Calculated properties

the aqueous cleavage of the Zr-O bond of Zr(OH)3-OZr(OH)3 (a cluster model of ZrO2) by HF2⁻, 2 further explicit waters, etchant at 1 mol/L, a path on which the metal first binds the new group / r2SCAN-D4/SMD//B3LYP-D4 (remark: this method missed its lab check; includes the metal's uptake of water; the metal may hold too few waters; forms with a further bridge, which can be much lower, were left out) / Gibbs energy of the third intermediate relative to the separated reactants (with the bond whole and a new group other than water on the metal, 25 °C) -140.6 kJ/mol / Gibbs energy of the fourth transition state relative to the separated reactants (Zr-O breaks, 25 °C) -85.4 kJ/mol / Gibbs energy of the product complex relative to the separated reactants (25 °C) -97.8 kJ/mol
the aqueous cleavage of the Sc-O bond of Sc(OH)2(H2O)-OSi(OH)3 (a cluster model of a silicate of Sc) by H2O2 (keeping its O-O bond), 3 further explicit waters, etchant at 1 mol/L, a path on which the metal first binds the new group / ωB97M-V/C-PCM//B3LYP-D4 (remark: this method missed its lab check; includes the metal's uptake of water; the metal may hold too few waters; forms with a further bridge, which can be much lower, were left out) / Gibbs energy of the third intermediate relative to the separated reactants (with the bond whole and a new group other than water on the metal, 25 °C) -31.1 kJ/mol / Gibbs energy of the fourth transition state relative to the separated reactants (Sc-O breaks, 25 °C) -22.3 kJ/mol / Gibbs energy of the product complex relative to the separated reactants (25 °C) -43.5 kJ/mol
the aqueous cleavage of the Si-N bond of Si(OH)3-N(CH3)SiH3 (a cluster model of SiCN) by F⁻, 3 further explicit waters, etchant at 1 mol/L, associative path / r2SCAN-D4/SMD//B3LYP-D4 (remark: this method missed its lab check) / Gibbs energy of the third intermediate relative to the separated reactants (adduct, 25 °C) 29.7 kJ/mol / Gibbs energy of the fourth transition state relative to the separated reactants (Si-N breaks, 25 °C) 33.0 kJ/mol / Gibbs energy of the product complex relative to the separated reactants (25 °C) -21.0 kJ/mol
reaction of the silicon oxynitride model cluster Si(NH$_{2}$)(OH)$_{2}$-OSiH$_{3}$ with H$_{3}$PO$_{4}$ and H$_{3}$O⁺ in water to break the Si–O bond, reactants plus 3 explicit H2O, preformed etchant complex conc. 1 M, associative mechanism / PBE0-D3(BJ)/SMD//B3LYP-D4 (remark: this method missed its lab check) / Gibbs energy of the third intermediate relative to the separated reactants (adduct, 25 °C) -3.2 kJ/mol / Gibbs energy of the fourth transition state relative to the separated reactants (Si-O breaks and H transfer, 25 °C) 24.0 kJ/mol / Gibbs energy of the fourth intermediate relative to the separated reactants (adduct, 25 °C) -34.0 kJ/mol / Gibbs energy of the fifth transition state relative to the separated reactants (H transfer, 25 °C) -3.3 kJ/mol / Gibbs energy of the fifth intermediate relative to the separated reactants (adduct, 25 °C) 4.6 kJ/mol / Gibbs energy of the sixth transition state relative to the separated reactants (Si-O breaks, 25 °C) 9.3 kJ/mol
cleavage of the Si–N bond in the silicon nitride model cluster SiF$_{3}$-NHSiH$_{3}$ by aqueous HF$_{2}$⁻ in the presence of NH$_{4}$⁺, reactants plus 3 explicit H2O, preformed etchant complex conc. 1 M, associative mechanism / LC-ωPBE-D3(BJ)/SMD//B3LYP-D4 (remark: this method missed its lab check) / Gibbs energy of the third intermediate relative to the separated reactants (adduct, 25 °C) -54.7 kJ/mol / Gibbs energy of the fourth transition state relative to the separated reactants (2 H transfers, 25 °C) -42.8 kJ/mol
aqueous-phase Si–N bond breaking by HF in silicon nitride modeled by the Si(NH$_{2}$)$_{2}$(OH)-NHSiH$_{3}$ cluster, plus 6 explicit H2O, etchant conc. 1 M, proceeding associatively / r2SCAN-D4/SMD//B3LYP-D4 (remark: this method missed its lab check) / Gibbs energy of the third intermediate relative to the separated reactants (adduct, 25 °C) -56.9 kJ/mol / Gibbs energy of the fourth transition state relative to the separated reactants (Si-F forms, 25 °C) -18.6 kJ/mol / Gibbs energy of the fourth intermediate relative to the separated reactants (adduct, 25 °C) -64.7 kJ/mol / Gibbs energy of the fifth transition state relative to the separated reactants (H transfer, 25 °C) -43.0 kJ/mol / Gibbs energy of the fifth intermediate relative to the separated reactants (adduct, 25 °C) -42.7 kJ/mol / Gibbs energy of the sixth intermediate relative to the separated reactants (adduct, 25 °C) -41.1 kJ/mol
the aqueous cleavage of the Si-O bond of Si(OH)F2-OSiH3 (a cluster model of SiO2) by HF, 1 further explicit water, etchant at 1 mol/L, associative path / LC-ωPBE-D3(BJ)/SMD//B3LYP-D4 (remark: this method missed its lab check) / Gibbs energy of the third intermediate relative to the separated reactants (adduct, 25 °C) 29.5 kJ/mol / Gibbs energy of the product complex relative to the separated reactants (25 °C) 28.3 kJ/mol
aqueous Si–N bond breaking in SiF$_{3}$–N(SiH$_{3}$)$_{2}$ (model cluster for silicon nitride) by H$_{2}$O$_{2}$ without breaking H$_{2}$O$_{2}$'s O–O bond, plus 3 explicit H2O, etchant conc. 1 M, proceeding associatively / LC-ωPBE-D3(BJ)/SMD//B3LYP-D4 (remark: this method missed its lab check) / Gibbs energy of the third intermediate relative to the separated reactants (adduct, 25 °C) 8.6 kJ/mol / Gibbs energy of the fourth transition state relative to the separated reactants (Si-O forms, 25 °C) 35.3 kJ/mol / Gibbs energy of the fourth intermediate relative to the separated reactants (adduct, 25 °C) 23.7 kJ/mol / Gibbs energy of the fifth transition state relative to the separated reactants (3 H transfers, 25 °C) 29.2 kJ/mol / Gibbs energy of the fifth intermediate relative to the separated reactants (adduct, 25 °C) 10.9 kJ/mol / Gibbs energy of the sixth transition state relative to the separated reactants (Si-N breaks and H transfer, 25 °C) 39.0 kJ/mol